{"compound": "H2O adsorbed on Co/Si-terminated CoSi(100)", "method": "rev-vdW-DF2", "remark": "this method missed its lab check on binding energies", "harmonic free energy of adsorption at 10 Pa (200 °C) [eV]": 0.45, "harmonic free energy of adsorption at 10 Pa (300 °C) [eV]": 0.66, "harmonic free energy of adsorption at 10 Pa (400 °C) [eV]": 0.88}
{"compound": "two-atom system of uncharged Al and As in free space", "system": "lowest electronic state found, unrestricted calculation", "method": "scalar-relativistic r²SCAN", "expectation value of S² (1.1 Å apart)": 0.00, "expectation value of S² (1.2 Å apart)": 0.00, "expectation value of S² (1.3 Å apart)": 0.00, "expectation value of S² (1.4 Å apart)": 0.00, "expectation value of S² (1.5 Å apart)": 0.00, "expectation value of S² (1.6 Å apart)": 0.00}
{"compound": "amorphous multicomponent oxide with In, Ga and Zn cations in a mole ratio of 5:1:3", "system": "Zn atom (bonded to 4 O; 3.81 Å from the defect) at an O vacancy holding one H (charge +1; as H on metal; the missing O was bonded to 3 In and 1 Ga; nearest metals Ga at 1.8 Å, In at 2.2 Å, In at 2.3 Å, In at 2.3 Å and In at 3.4 Å)", "method": "r²SCAN", "remark": "such values missed their lab check; a learned potential made the glass; the sign means little, as η is near 1", "quadrupole coupling C_Q of ⁶⁷Zn [MHz]": 12.7, "field-gradient asymmetry η": 0.91}
{"compound": "amorphous SiO2 with 4.1 OH per nm²", "system": "reaction O-H* + MoO2Br2 → O-MoOBr2(OH)*, 1.45 nm² cell, gas at 10 Pa", "method": "transition-state theory on optB88-vdW//r²SCAN+rVV10", "remark": "r2SCAN+rVV10 missed its lab check on sticking probabilities; one patch of a glass that a learned potential made; the product can fall back, so it assumes a further step that takes 1 s; the slab has a lower form; with estimated vibrations", "log10 of the net rate per site in s⁻¹, ignoring competing reactions (150 °C)": -9.4, "log10 of the net rate per site in s⁻¹, ignoring competing reactions (250 °C)": -10.4, "log10 of the net rate per site in s⁻¹, ignoring competing reactions (350 °C)": -11.0, "log10 of the net rate per site in s⁻¹, ignoring competing reactions (450 °C)": -11.5}
{"compound": "monoclinic hafnium zirconate (HfZrO₄)", "space_group": "No. 7", "system": "nearest-neighbor V_O–V_Zr pair, polar orthorhombic phase, Hf and Zr in alternate (001) planes, charge -3, spin 1/2, on the O site with 1 Hf and 2 Zr at a mean 2.11 Å, about C1 symmetry, nucleus: O with 1 Zr at 1.92 Å and 1 Hf at 2.00 Å, 4.85 Å from the atom with the most spin", "method": "HSE06", "isotropic ¹⁷O hyperfine coupling a [MHz]": -9.36, "axial ¹⁷O hyperfine coupling b (A∥ = a + 2b) [MHz]": -1.35, "quadrupole coupling eQVzz/h of ¹⁷O [MHz]": -0.90, "field-gradient asymmetry η": 0.65, "net spin on the atom (in its Voronoi cell) [electrons]": 0.035, "net s spin on the atom (in its PAW sphere) [electrons]": 0.001}
{"compound": "amorphous organosilicate dielectric (SiCOH) averaging 0.33 methyl groups per silicon atom (simulated as Si₃₀C₁₀O₅₅H₃₀)", "system": "one NO molecule", "method": "PBE0-D3(BJ) on r²SCAN+rVV10 geometries", "remark": "not checked against measurements; the glass is a bond-switching model; the search can miss sites where the gas takes an electron or reacts; in some cells the gas only turns or shifts at the saddle, or the top is approximate, as no saddle converged, or the barrier is only a lower bound for its path", "barrier to permeation (highest point of the easiest path through the glass, relative to the free gas, median over 5 cells) [eV]": 0.41}
{"compound": "fluorine atom replacing selenium in a free-standing 1T-PtSe₂ monolayer", "method": "dielectric-dependent range-separated hybrid r²SCAN", "remark": "such values missed their lab check", "transition level above valence band (+1/0) [eV]": 1.05, "transition level below conduction band (+1/0) [eV]": 1.43, "transition level relative to the vacuum level (+1/0) [eV]": -5.39, "transition level above valence band (0/-1) [eV]": 2.02, "transition level below conduction band (0/-1) [eV]": 0.45, "transition level relative to the vacuum level (0/-1) [eV]": -4.42}
{"compound": "Si₀.₅Ge₀.₅(100) (2×1) reconstruction with one Cl on each atom of the dimers", "system": "etch step (*Si)SiCl3 + Cl2(g) → *SiCl + SiCl4(g) (Cl2 breaking the last Si-Si back bond; once the site has reacted with 2 Cl2), surface unit cell of 1.22 nm²", "method": "r²SCAN+rVV10", "remark": "includes the strain of a crowded layer; one random arrangement of the alloy", "length of the new Si-Cl bond in the product [Å]": 2.05}
{"compound": "orthorhombic TaNi₂Te₂", "space_group": "No. 62", "system": "DFT-r2SCAN optimised structure, b_0 < a_0 < c_0", "method": "r²SCAN+SOC", "remark": "without dispersion, so weakly bound layers or chains may lie too far apart", "ballistic conductance per area (across the (001) plane) [×10¹⁵ S/m²]": 0.0429, "ballistic conductance per area (across the (100) plane) [×10¹⁵ S/m²]": 0.371, "ballistic conductance per area (across the (010) plane) [×10¹⁵ S/m²]": 0.404, "ballistic conductance per area (across the (110) plane) [×10¹⁵ S/m²]": 0.401, "ballistic conductance per area (across the (101) plane) [×10¹⁵ S/m²]": 0.350, "ballistic conductance per area (across the (011) plane) [×10¹⁵ S/m²]": 0.397}
{"compound": "bare monoclinic ZrO2(-111)", "system": "ordered monolayer of the amine C8H19N (R-NH2 → RNH2*, R = octyl)", "method": "r²SCAN+rVV10 on rev-vdW-DF2 geometries", "remark": "not checked against measurements; a small difference, which magnifies errors", "reaction energy per added molecule (on going from 2.25 to 4.51 per nm², negative if favourable) [eV]": -1.3}
{"compound": "a-Ga-Zn-O (Ga:Zn = 1:1) containing an H_i defect", "system": "162-atom supercell, sample 8", "method": "DD-PBE0 + transition-state theory with r²SCAN prefactors", "remark": "a learned potential made the glass; the activation energy is too high, to judge by measurements", "activation energy of the defect's diffusivity (charge +1, 100 to 400 °C) [eV]": 1.14, "log10 of the diffusivity's Arrhenius prefactor in cm²/s (charge +1, 100 to 400 °C)": -1.3}
{"compound": "reaction Rh(chd)* → Rh* + chd* on Rh(211)", "system": "chd: 1,3-cyclohexadiene", "method": "rev-vdW-DF2", "remark": "this method puts whole depositions too far uphill", "reaction energy (each species adsorbed separately) [eV]": -0.05}